Calculated properties

transition-state theory on r2SCAN+rVV10 gives the reaction Hf(NEtMe)4 → C12H31HfN4* + H* (by C-H scission; Hf(NEtMe)4 = tetrakis(ethylmethylamido)hafnium) at a full inhibitor layer of acetylacetone (enol) (bound by Hacac → C5H7O2* + ½ H2; 2.7 per nm²) on clean W(110) surface (1.48 nm² cell, gas at 10 Pa) (remark: not checked against measurements; a product has no bond to the surface, and might desorb; with estimated vibrations) a log10 of the backward rate constant (s⁻¹) at 250 °C of 0.2.
transition-state theory on r2SCAN+rVV10 gives the reaction N-H* + MoO2Cl2 → N-MoOCl2(OH)* on TiN(111) capped with a complete NH layer in place of the next N layer (0.93 nm² cell, gas at 10 Pa) (remark: this method missed its lab check on sticking probabilities) a log10 of the backward rate constant (s⁻¹) at 250 °C of 4.3.